DFT results

Ba₂Pt₅Cu₅ [Pmmm, orthorhombic], neutral vacant copper site (Va_Cu), Cu-rich | r2SCAN meta-GGA | energy of formation: 0.72 eV
Sc₂PdIn [P4/mmm, tetragonal], neutral vacant scandium site (Va_Sc), Sc-rich | r2SCAN meta-GGA | energy of formation: 1.59 eV
AgCu2PS4 [Pmn21], neutral Cu vacancy, Cu-rich | r2SCAN meta-GGA | energy of formation: 0.42 eV
Fe2Co3Ga [P-3m1], neutral Co vacancy, Co-rich | r2SCAN meta-GGA | energy of formation: 1.45 eV
SrV₄O₁₀ [P-1, triclinic], neutral vacant vanadium site (Va_V), V-rich | r2SCAN+U | energy of formation: 6.62 eV
half-Heusler TiRhSn, neutral vacant titanium site (Va_Ti), Ti-rich | r2SCAN meta-GGA | energy of formation: 2.65 eV
YAsS [Pnma, orthorhombic], neutral vacant arsenic site (Va_As), As-rich | r2SCAN+rVV10 | energy of formation: 1.29 eV
Y₄ZrN₅ [I4/m, tetragonal], neutral vacant nitrogen site (Va_N), N-rich | r2SCAN meta-GGA | energy of formation: 4.22 eV
alpha-gallium germanium telluride, neutral vacant tellurium site (Va_Te), Te-rich | r2SCAN+D4 | energy of formation: 2.76 eV
Mg₂Cd₃Se₅ [Cmc2₁, orthorhombic], neutral vacant cadmium site (Va_Cd), Cd-rich | r2SCAN+rVV10 | energy of formation: 4.12 eV
scheelite strontium tungstate, neutral vacant oxygen site (Va_O), O-rich | r2SCAN meta-GGA | energy of formation: 5.70 eV
hexagonal lithium peroxide, neutral vacant lithium site (Va_Li), Li-rich | r2SCAN meta-GGA | energy of formation: 3.79 eV
BaVN₂ [P4/nmm, tetragonal], neutral vacant nitrogen site (Va_N), N-rich | r2SCAN meta-GGA | energy of formation: 2.41 eV
Ba₂ZnN₂ [I4/mmm, tetragonal], neutral vacant zinc site (Va_Zn), Zn-rich | r2SCAN meta-GGA | energy of formation: 1.50 eV
Ca₃Pd₂Zn₉ [Immm, orthorhombic], neutral vacant zinc site (Va_Zn), Zn-rich | r2SCAN meta-GGA | energy of formation: 0.93 eV
Ag₂InAlO₄ [P-3m1, trigonal], neutral vacant oxygen site (Va_O), O-rich | r2SCAN meta-GGA | energy of formation: 3.36 eV
Bi₃TaO₇ [P-1, triclinic], neutral vacant oxygen site (Va_O), O-rich | r2SCAN meta-GGA | energy of formation: 3.39 eV
AgMg₂InTe₄ [I-42m, tetragonal], neutral vacant tellurium site (Va_Te), Te-rich | r2SCAN+rVV10 | energy of formation: 2.76 eV
Gd₂W₃O₁₂ (gadolinium tungstate) [Pbcn, orthorhombic], neutral vacant oxygen site (Va_O), O-rich | r2SCAN meta-GGA | energy of formation: 5.44 eV
2H-barium nickelate [P6₃/mmc, hexagonal], neutral vacant oxygen site (Va_O), O-rich | r2SCAN meta-GGA | energy of formation: 2.17 eV
Ba₃Fe₂O₆ [I4/mmm, tetragonal], neutral vacant iron site (Va_Fe), Fe-rich | r2SCAN meta-GGA | energy of formation: 3.79 eV
rocksaline MgMoN₂, neutral vacant nitrogen site (Va_N), N-rich | r2SCAN meta-GGA | energy of formation: 3.72 eV
Gd₄Mo₄O₁₁ [Pbam, orthorhombic], neutral vacant molybdenum site (Va_Mo), Mo-rich | r2SCAN meta-GGA | energy of formation: 3.52 eV
half-Heusler titanium nickel tin [F-43m, cubic], neutral vacant nickel site (Va_Ni), Ni-rich | r2SCAN meta-GGA | energy of formation: 2.30 eV